Computed values

Zr6FeAs2 (zirconium iron arsenide) (#157), Ga_As, 1 in 6 | PBEsol | substitution energy E_sub 1.59 eV
orpiment (As2S3) (P21/c), Sb substituting for As (site 2 of 2), 1 in 16 | MACE-MPA-0+D3(BJ) (machine-learned potential) (remark: doubtful: it relaxed to a cell whose proportions differ from the given one's by over 8%) | substitution energy E_sub -0.24 eV
intermetallic PtNi2Cu5 (#55), Co_Ni, 1 in 8 | r2SCAN | substitution energy E_sub 0.24 eV
Ga7P6As (#8), S_P (site 4 of 6), 1 in 12 | PET-MAD-S 1.6+D3(BJ) (machine-learned potential) | substitution energy E_sub -0.19 eV
intermetallic RbNa2Au3Bi2 (#166), Sr_Rb, 1 in 4 | vdW-DF (remark: doubtful: it includes the strain energy of another functional's geometry) | substitution energy E_sub -0.26 eV
Cu3Nb2O8 (P-1), B substituting for Cu (site 1 of 2), 1 in 6 | r2SCAN (remark: not the ground state) | substitution energy E_sub -2.89 eV
intermetallic Ag5In3 (#156), Ni_Ag (site 3 of 5), 1 in 20 | r2SCAN+rVV10 (remark: doubtful: it includes the strain energy of another functional's geometry) | substitution energy E_sub 1.18 eV
intermetallic Fe5Al6 (#12), Ru_Fe (8-fold site), 1 in 15 | PBEsol | substitution energy E_sub -0.50 eV
TiTa4Mo5 (P4/mmm), Hf substituting for Ti, 1 in 4 | r2SCAN | substitution energy E_sub 0.21 eV
intermetallic SrZn2Al5 (#71), Tl_Al (7-fold site), 1 in 20 | optB88-vdW (remark: doubtful: it includes the strain energy of another functional's geometry) | substitution energy E_sub 0.71 eV
intermetallic Nb4Mo3Rh (#47), Sc_Nb (next to 4 Mo and 4 Rh), 1 in 16 | PBEsol | substitution energy E_sub -0.37 eV
HgZn3Te4 (Pmn21), S substituting for Te (site 1 of 3), 1 in 16 | PBEsol | substitution energy E_sub -0.37 eV
K2HTiF7 (P21/m), V substituting for Ti, 1 in 4 | PBEsol | substitution energy E_sub 2.95 eV
InAs (indium arsenide), B_In, 1 in 16 | SOGGA (remark: doubtful: it includes the strain energy of another functional's geometry) | substitution energy E_sub 1.49 eV
Zr3Ta2AlC2 (zirconium tantalum aluminum carbide) (#156), Zn_Al, 1 in 4 | r2SCAN | substitution energy E_sub 0.75 eV
orthorhombic CdP2, Li_Cd, 1 in 8 | r2SCAN+rVV10 | substitution energy E_sub 0.20 eV
ZrIrP (zirconium iridium phosphide) (#157), Ru_Ir, 1 in 9 | MACE-MPA-0 (machine-learned potential) | substitution energy E_sub -0.10 eV
Hf2PtS6 (hafnium platinum sulfide) (#164), I_S (site 3 of 3), 1 in 24 | PBEsol (remark: doubtful: it includes the strain energy of another functional's geometry) | substitution energy E_sub 0.92 eV
intermetallic MoRu3Al2 (#123), Ge_Al, 1 in 8 | PBEsol | substitution energy E_sub 0.54 eV
TiSn3S7Se (#160), I_S (site 3 of 3), 1 in 14 | r2SCAN | substitution energy E_sub 0.25 eV
tetradymite-type Bi2Te2Se, I_Se, 1 in 7 | optB88-vdW (remark: doubtful: it includes the strain energy of another functional's geometry) | substitution energy E_sub 0.13 eV
intermetallic Hf4CoBi2 (#15), Ru_Co, 1 in 4 | PET-OMat-S (machine-learned potential) | substitution energy E_sub -0.37 eV
Cu3Au-type TiIr3, Zr_Ti, 1 in 8 | BLYP (remark: doubtful: it includes the strain energy of another functional's geometry) | substitution energy E_sub -0.13 eV
intermetallic YScRhNi (#216), Ti_Sc, 1 in 8 | r2SCAN | substitution energy E_sub 0.74 eV
CsCl-type RhIn, Nb_Rh, 1 in 16 | HSE06 | substitution energy E_sub 2.42 eV
In5GaP4Sb2 (#6), Sn_In (site 1 of 5), 1 in 10 | LDA (remark: doubtful: it includes the strain energy of another functional's geometry) | substitution energy E_sub 0.90 eV
ordered Sc0.5In0.5N (#15), O_N (next to 3 In and 3 Sc), 1 in 16 | HSE06 (remark: doubtful: it includes the strain energy of another functional's geometry) | substitution energy E_sub -1.71 eV
Zr2WTi2C5 (zirconium tungsten titanium carbide) (#160), P_C (next to 3 Ti and 3 W), 1 in 20 | MACE-MPA-0 (machine-learned potential) | substitution energy E_sub 0.05 eV
intermetallic VNi (#62), Au_Ni (11-fold site), 1 in 16 | r2SCAN+rVV10 | substitution energy E_sub 0.89 eV
CsRbNa2S2 (P4mm), Cd substituting for Na, 1 in 8 | r2SCAN+rVV10 | substitution energy E_sub 2.28 eV
ordered Hf0.5Ti1.5Al (#164), Ta_Hf, 1 in 6 | r2SCAN+SOC (remark: doubtful: it includes the strain energy of another functional's geometry) | substitution energy E_sub 0.13 eV
TiCoSi (titanium cobalt silicide) (#189), Cd_Ti, 1 in 9 | r2SCAN+SOC (remark: doubtful: it includes the strain energy of another functional's geometry) | substitution energy E_sub 3.09 eV